Computed values

SnTi4C3(0001) surface (P63/mmc, hexagonal) | r2SCAN | surface energy σ 1.98 J/m2
alpha-AuTi(001) surface | r2SCAN | surface energy σ 1.58 J/m2
Nb3Sc2Si3(101) surface (Amm2, orthorhombic) | r²SCAN+rVV10 | surface energy σ 2.24 J/m2
Al2Ca3P4(001) surface (C2/c, monoclinic) | r2SCAN | surface energy σ 0.80 J/m2
Ga4Sb3As (P-43m), (100) surface | r²SCAN+rVV10 | surface energy σ 0.86 J/m2
Na2CuTaSe4 (C2/c), (10-1) surface | r2SCAN | surface energy σ 0.14 J/m2
Tl3SiTe3(11-1) surface (P-1, triclinic) | r²SCAN+rVV10 | surface energy σ 0.32 J/m2
GaLaTe2(001) surface (P21/m, monoclinic) | r2SCAN | surface energy σ 0.43 J/m2